Computed values

gaseous Mg(SiMe3)Cl (name: chloro(trimethylsilyl)magnesium) was studied in ωB97M-V//ωB97X-D3(BJ), where its change in the cation's energy on relaxing from the neutral's geometry equals -0.62 eV.
Within ωB97M-V//ωB97X-D3(BJ), gaseous Hf(OMe)4(SMe2) (name: (dimethyl sulfide)tetramethoxohafnium) is found to have a change in the cation's energy on relaxing from the neutral's geometry of -1.08 eV.